Pb6Sn2Te5S3 (space group Cm)
functional: DFT-LDA
remark: doubtful: it includes the strain energy of another functional's geometry
energy of mixing from Pb3SnS4 and Pb3SnTe4 in the R-3m structure: 62.97 meV/atom

Pb₆Sn₂Te₃S₅ (space group Cm)
functional: r2SCAN meta-GGA
remark: doubtful: the cell and its end members may not have kept one structure
energy of mixing from Pb3SnS4 and Pb3SnTe4 in the R-3m structure: 38.58 meV/atom